Computed values

crystal & case & method & remark & ¹⁷O NMR quadrupolar coupling parameter C_Q [MHz] & η$_Q$ \\
\hline
low-density amorphous structure of InGaZnO$_4$ at 5.53 grams per cubic centimetre & O atom (bonded to 3 In at 2.03 to 2.10 Å), quenched structure 4, no defects & r²SCAN & such values missed their lab check; a learned potential made the glass & 3.67 & 0.61 \\